r²SCAN predicts that YScAg₂Ge₂ (yttrium scandium silver germanide) [P3m1] has a reflectivity at 450 nm of 51 %, a reflectivity at 550 nm of 56 %, a reflectivity at 633 nm of 57 % and a reflectivity at 650 nm of 57 %.
r²SCAN gives the Y-Sc-Mg-In compound YScMgIn [F4̄3m] a reflectivity at 450 nm of 50 %, a reflectivity at 550 nm of 53 %, a reflectivity at 633 nm of 55 % and a reflectivity at 650 nm of 56 %.
r²SCAN gives La8AgSn2 [C2/m] a reflectivity at 450 nm of 53 %, a reflectivity at 550 nm of 56 %, a reflectivity at 633 nm of 58 % and a reflectivity at 650 nm of 58 %.
r²SCAN predicts that Sr4Au2N [I4/mmm] has a reflectivity at 450 nm of 33 %, a reflectivity at 550 nm of 35 %, a reflectivity at 633 nm of 34 % and a reflectivity at 650 nm of 35 %.